First-principles data

When Bi4Lu4Ba7RbO24 (P-43m) is calculated with r²SCAN, the formation energy per atom is -2.56 eV per atom.
When TaCuRb2Se4 (Fddd) is calculated with r²SCAN+rVV10, the formation energy per atom is -1.11 eV per atom.
We ran r²SCAN+rVV10 on Zr9CsN12 (C2/m) and found that its formation energy per atom is -1.73 eV per atom.
When Mo7W5 (P2/m) is calculated with r²SCAN, the formation energy per atom is 0.00 eV per atom.
We ran r²SCAN on Tc2Mo2NbTaTi (Cmmm) and found that its formation energy per atom is -0.40 eV per atom.
We ran r²SCAN on Nb4KO4N (P4/mmm) and found that its formation energy per atom is -1.96 eV per atom.
When SrTeSe2 (P-421m) is calculated with r²SCAN+rVV10, the formation energy per atom is -1.16 eV per atom.
When Ta3Ru8Sn5 (C2/m) is calculated with r²SCAN, the formation energy per atom is -0.27 eV per atom.
When Al2Ca3As2P2 (C2/c) is calculated with r²SCAN, the formation energy per atom is -1.19 eV per atom.
We ran r²SCAN+rVV10 on Hg2GeSiS4 (I-42m) and found that its formation energy per atom is -0.32 eV per atom.
We ran r²SCAN on Pt2ZnO6 (P42/mnm) and found that its formation energy per atom is -0.74 eV per atom.
We ran r²SCAN on LuMgCu (P-62m) and found that its formation energy per atom is -0.19 eV per atom.